Simulation summary

DFT (PBE) run on ScHf3 (P63/mmc), +1.6% uniaxial strain along [0001] finished: calculated band gap = 0.00 eV